Simulation summary

Within HISS, a near-interface hydrogen interstitial in a-HfO₂/ML-MoS₂ (4.3 Å into the amorphous HfO2 from interface 1, bonded to 1 Hf + 1 O at charge +1, bonded to 2 Hf at charge -1) (remark: one site in one model; shallow levels aren't counted) is found to have a stable net charge for a Fermi energy anywhere between the band edges of the MoS₂ monolayer of 1 e. Within HISS, the O-centered Al₂O dangling bond near the monolayer MoS₂–amorphous Al₂O₃ interface after H addition (2.0 Å into the amorphous Al2O3 from interface 2) (remark: one site in one model; shallow levels aren't counted; a lower structure may be missing; a lower state of another sort isn't counted) is found to have a stable net charge for a Fermi energy anywhere between the band edges of the MoS₂ monolayer of 0.00 e.